Ta3VO10 (Pm, #6), +2.4% (001) biaxial strain by vdW-DF-cx (remark: doubtful) → mean electron mass 3.33 m_e
TiGe2O6 (C2), -3% uniaxial strain along [001] by optB88-vdW → mean electron mass 1.32 m_e
Ge2SbScTe5 (P3m1, #156) by rev-vdW-DF2 → mean electron mass 0.25 m_e
BeZnS2 (R3m, #160), +3% (0001) biaxial strain by PBE+U → mean electron mass 0.23 m_e
Ca2ZrTiO6 (Pmm2, #25) by DFT-PBEsol → mean electron mass 0.85 m_e
Ga4Se3S (P3m1, #156), biaxially strained by +2% in the (0001) plane, cell otherwise fixed by optB86b-vdW → mean electron mass 0.11 m_e
Li8S3O (Pm-3m, #221), +1.5% (001) biaxial strain by DFT-PBE → mean electron mass 0.47 m_e
Mg5S4Se (I-4m2, #119) by PBEsol+D3(BJ) → mean electron mass 0.24 m_e
CaAg2GeO4 (I-42m, #121), +2.4% [100] uniaxial strain, lateral dimensions fixed by DFT (LDA) → mean electron mass 0.22 m_e
GaAl7N8 (P3m1) by MS2 → mean electron mass 0.31 m_e
AlB3N4 (Amm2, #38) by optB86b-vdW → mean electron mass 0.91 m_e
InAlO3 (R32), on the lattice of InGaO3 by DFT-PBE → mean electron mass 0.24 m_e
KBiHf2O6 (Amm2, #38), +1.5% (100) biaxial strain by DFT-PBEsol (remark: doubtful) → mean electron mass 0.56 m_e
Sr2PbZrO6 (Fm-3m, #225) by MS2 → mean electron mass 0.38 m_e
Ba2YTaO6 (barium yttrium tantalate) (P4/mmm, #123), uniaxially strained by -1% along [110] by DFT-PBEsol → mean electron mass 0.61 m_e
GaBNP (P-6m2, #187) by mBJ → mean electron mass 0.34 m_e
rutile zinc difluoride (P4_2/mnm, #136), uniaxially strained by +0.8% along [100] by optB88-vdW → mean electron mass 0.43 m_e
MgZnGa4O8 (F-43m, #216) by DFT-PBEsol → mean electron mass 0.25 m_e
Sr4Al2TaNbO12 (I4/mmm) by DFT-PBE (remark: doubtful) → mean electron mass 0.43 m_e
PbHg2SeTe2 (Imm2) by DFT (LDA) (remark: doubtful) → mean electron mass 0.21 m_e
Zn2SSe (P3m1, #156), +1% (0001) biaxial strain by LDA (VWN) → mean electron mass 0.11 m_e
K3MoI6 (Fm-3m), on the lattice of K3MoBr6 by DFT-r2SCAN (remark: doubtful) → mean electron mass 0.82 m_e
ZnSiSe3 (Cm, #8), pressurized to 1.5 GPa by rVV10 (remark: doubtful) → mean electron mass 1.02 m_e
CdZnS2 (P6_3mc, #186), -2% (10-10) biaxial strain by GLLB-SC → mean electron mass 0.19 m_e
Li2NiH4 (I4/mmm), on the lattice of Li2PdH4 by DFT-PBE → mean electron mass 0.44 m_e
orthorhombic silicon disulfide by DFT (LDA) → mean electron mass 0.87 m_e
GeSb2S4 (R3m, #160) by DFT-r2SCAN (remark: doubtful: the gap is so narrow that the bands may be inverted) → mean electron mass 0.27 m_e
Ge2HfTiO6 (I4mm, #107) by mBJ → mean electron mass 0.46 m_e
BaSrTi2O6 (BST50) (P4/mmm, #123), -1.5% (001) biaxial strain by DFT-PBEsol → mean electron mass 0.55 m_e
RbAsF6 (rubidium hexafluoroarsenate) (R-3, #148), uniaxially strained by -0.8% along [0001] by DFT-PBE → mean electron mass 1.09 m_e
Ga2AlBAs4 (Pm, #6), +1.5% [100] uniaxial strain, lateral dimensions fixed by DFT-PBE → mean electron mass 0.19 m_e
8H-silicon carbide, uniaxially strained by -1.5% along [11-20] by DFT-PBE → mean electron mass 0.38 m_e; vs experiment: unstrained SiC (α, P63mc): electron mass = 0.6 m_e (averaged effective mass)